{"formula": "isolated neutral Se–Ba atom pair", "case": "lowest electronic state found, relative to the separate atoms", "xc": "scalar-relativistic LDA", "remark": "not checked against measurements", "E_int at R = 2.2 Å [eV]": -3.085, "E_int at R = 2.4 Å [eV]": -4.534}
{"formula": "isolated neutral Zr–Te atom pair", "case": "lowest electronic state found, relative to the separate atoms", "xc": "scalar-relativistic Hartree-Fock", "remark": "not checked against measurements", "E_int at R = 0.35 Å [eV]": 8239.8, "E_int at R = 0.4 Å [eV]": 5653.1, "E_int at R = 0.45 Å [eV]": 4044.8, "E_int at R = 0.5 Å [eV]": 3003.2, "E_int at R = 0.6 Å [eV]": 1745.0, "E_int at R = 0.7 Å [eV]": 1030.2}